## bare Mo(110), reaction AlEt3 → C6H14Al* + H* (by C-H scission; AlEt3 = triethylaluminium), 1.12 nm² cell
r²SCAN+rVV10 results
C-H distance at the transition state (a bond that the reaction breaks): 1.66 Å
lower bound on the transition state's imaginary frequency: 783 cm-1

## bare Ru(0001), reaction Ru(EtCp)(NC4H4) → C11H12NRu* + H* (by C-H scission; Ru(EtCp)(NC4H4) = (ethylcyclopentadienyl)(pyrrolyl)ruthenium), 1.01 nm² cell
r²SCAN+rVV10 results
remark: crowded by its periodic images
C-H distance at the transition state (a bond that the reaction breaks): 1.48 Å
lower bound on the transition state's imaginary frequency: 775 cm-1
zero-point correction to the transition-state energy (relative to the separated reactants): -0.27 eV

## clean W(110), reaction BuCN → C5H8N* + H* (by C-H scission; BuCN = pentanenitrile), 1.13 nm² surface unit cell
r²SCAN+rVV10 results
C-H distance at the transition state (a bond that the reaction breaks): 1.59 Å
lower bound on the transition state's imaginary frequency: 976 cm-1
zero-point correction to the transition-state energy (relative to the separated reactants): -0.21 eV

## clean Cu(111), reaction PhPO3H2 → C6H6O3P* + H* (by C-H scission; PhPO3H2 = phenylphosphonic acid), 0.88 nm² surface unit cell
r²SCAN+rVV10 results
C-H distance at the transition state (a bond that the reaction breaks): 1.76 Å
lower bound on the transition state's imaginary frequency: 1117 cm-1